First-principles data

Calculations on Sr-åkermanite (Sr2MgSi2O7) (space group P-421m) with r2SCAN+rVV10 yield a density of 3.72 g/cm³, an energy above competing phases of -8 meV/atom and a cohesive energy of 6.21 eV/atom.
With optB86b-vdW, we obtain for rhombohedral Pt4Os (space group #166) a density of 21.35 g/cm³, an energy above competing phases of 37 meV/atom and a states at Fermi level of 1.30 per eV per atom.
With r²SCAN, we obtain for ZrAuIn (space group F-43m) a density of 9.90 g/cm³, an energy above competing phases of -76 meV/atom and a cohesive energy of 4.45 eV/atom.
Calculations on monoclinic Bi5Sn2Ba4 (space group #10) with r²SCAN yield a density of 7.21 g/cm³, an energy above competing phases of 39 meV/atom, a cohesive energy of 3.17 eV/atom and a states at Fermi level of 0.45 per eV per atom.
Calculations on orthorhombic LaTe3 (space group #63) with optB86b-vdW yield a density of 6.76 g/cm³, an energy above competing phases of -11 meV/atom and a states at Fermi level of 0.24 per eV per atom. In experiments on it, the density is 6.88 g/cm³ (orthorhombic (pseudotetragonal)).
Calculations on CaAl2Si2-type Mg2BaAs2 with r²SCAN yield a density of 4.13 g/cm³, an energy above competing phases of -123 meV/atom and a cohesive energy of 3.39 eV/atom.
Calculations on orthorhombic NiThSi2 (space group #63) with r²SCAN yield a density of 8.32 g/cm³, an energy above competing phases of -45 meV/atom, a cohesive energy of 5.83 eV/atom and a states at Fermi level of 0.38 per eV per atom.
Calculations on orthorhombic MgCu2GeSe4 (space group #31) with r²SCAN yield a density of 4.95 g/cm³, an energy above competing phases of 20 meV/atom and a cohesive energy of 3.51 eV/atom.
With r²SCAN, we obtain for Li2ZnGeSe4 (space group Pc) a density of 4.14 g/cm³, an energy above competing phases of -19 meV/atom and a cohesive energy of 3.24 eV/atom. Experimentally, it has a density of 4.193 g/cm³ (monoclinic, calculated from X-ray cell).
With r2SCAN+rVV10, we obtain for cubic ScTe (space group #225) a density of 5.68 g/cm³, an energy above competing phases of 77 meV/atom, a cohesive energy of 4.62 eV/atom and a states at Fermi level of 0.73 per eV per atom. In the lab, ScTe (hexagonal, P63/mmc) shows a density of 5.65 g/cm³ (298 K).
Calculations on Y2Al3 (space group Fdd2) with r²SCAN yield a density of 3.81 g/cm³, an energy above competing phases of 44 meV/atom, a cohesive energy of 4.30 eV/atom and a states at Fermi level of 0.72 per eV per atom.
Calculations on KSn2 (space group P-3m1) with r²SCAN yield a density of 4.17 g/cm³, an energy above competing phases of 42 meV/atom, a cohesive energy of 2.68 eV/atom and a states at Fermi level of 0.46 per eV per atom.
Calculations on FePS (space group P21/c) with r²SCAN yield a density of 5.06 g/cm³, an energy above competing phases of 37 meV/atom and a cohesive energy of 4.13 eV/atom. In experiments on FePS (P21/c), the density is 4.84 g/cm³ (arsenopyrite type, 298 K, X-ray density).
With r²SCAN, we obtain for tetragonal BeAg2GeS4 (space group #82) a density of 4.47 g/cm³, an energy above competing phases of -2 meV/atom and a cohesive energy of 3.69 eV/atom.
With r2SCAN+U, we obtain for orthorhombic MgCuO2 (space group #67) a density of 5.27 g/cm³ and an energy above competing phases of 29 meV/atom.
With r2SCAN+rVV10, we obtain for orthorhombic BiLa3Te2 (space group #65) a density of 7.05 g/cm³, an energy above competing phases of 0 meV/atom, a cohesive energy of 5.05 eV/atom and a states at Fermi level of 0.52 per eV per atom.
With r²SCAN, we obtain for cubic Ni4MnEr (space group #216) a density of 9.46 g/cm³, an energy above competing phases of 8 meV/atom and a states at Fermi level of 0.81 per eV per atom.
With HSE06, we obtain for triclinic MoErO4Br (space group #2) a density of 5.49 g/cm³ and an energy above competing phases of -7 meV/atom.
With r2SCAN+rVV10, we obtain for PdP2O6 (space group Pmna) a density of 3.76 g/cm³, an energy above competing phases of -34 meV/atom and a cohesive energy of 5.06 eV/atom.
Calculations on orthorhombic Nb2BN (space group #63) with PBEsol yield a density of 8.06 g/cm³, an energy above competing phases of 13 meV/atom and a states at Fermi level of 0.28 per eV per atom. Experiment gives it a density of 7.85 g/cm³ (orthorhombic, powder, X-ray density, nitrogen-deficient Nb2BN(1-x), X-ray diffraction).
Calculations on rhombohedral Na2SnB2O6 (space group #148) with r²SCAN yield a density of 3.96 g/cm³, an energy above competing phases of -20 meV/atom and a cohesive energy of 5.47 eV/atom.
With r²SCAN, we obtain for hexagonal AlSc3B4 (space group #187) a density of 3.35 g/cm³, an energy above competing phases of 67 meV/atom, a cohesive energy of 5.77 eV/atom and a states at Fermi level of 0.52 per eV per atom.
With r2SCAN+rVV10, we obtain for tetragonal BeMgS2 (space group #122) a density of 2.24 g/cm³, an energy above competing phases of 76 meV/atom and a cohesive energy of 4.36 eV/atom.
Calculations on tetragonal Ir2NiU (space group #123) with r²SCAN yield a density of 18.13 g/cm³, an energy above competing phases of 6 meV/atom, a cohesive energy of 6.63 eV/atom and a states at Fermi level of 1.17 per eV per atom.
With r2SCAN+rVV10, we obtain for Ba2Bi (space group I4/mmm) a density of 6.02 g/cm³, an energy above competing phases of 21 meV/atom, a cohesive energy of 3.33 eV/atom and a states at Fermi level of 0.41 per eV per atom.
With r²SCAN, we obtain for hexagonal Sn4Mn6SmGe2 (space group #191) a density of 7.73 g/cm³, an energy above competing phases of 23 meV/atom and a states at Fermi level of 0.56 per eV per atom.
Calculations on orthorhombic MoBi2O6 (space group #64) with r²SCAN yield a density of 8.41 g/cm³, an energy above competing phases of 59 meV/atom and a cohesive energy of 4.71 eV/atom. In experiments on MoBi2O6 (γ'', orthorhombic, metastable), the density is 7.85 g/cm³ (X-ray density).
With r2SCAN+U, we obtain for monoclinic BaV2O10P2 (space group #14) a density of 3.90 g/cm³ and an energy above competing phases of 6 meV/atom.
Calculations on monoclinic ordered AgInSe1.5S0.5 (space group #5) with r2SCAN+rVV10 yield a density of 5.61 g/cm³, an energy above competing phases of 2 meV/atom and a cohesive energy of 3.35 eV/atom.
Calculations on BaY2Se3 (space group P-3m1) with r²SCAN yield a density of 5.61 g/cm³, an energy above competing phases of 14 meV/atom, a cohesive energy of 5.10 eV/atom and a states at Fermi level of 0.40 per eV per atom.
With r²SCAN, we obtain for hexagonal Ti3SiC2 (space group #194) a density of 4.51 g/cm³, an energy above competing phases of -10 meV/atom, a cohesive energy of 6.58 eV/atom and a states at Fermi level of 0.36 per eV per atom. When it is measured, the density is 4.5 g/cm³ (312 MAX phase).
Calculations on orthorhombic SiSe (space group #63) with r2SCAN+D4 yield a density of 3.59 g/cm³ and an energy above competing phases of 49 meV/atom.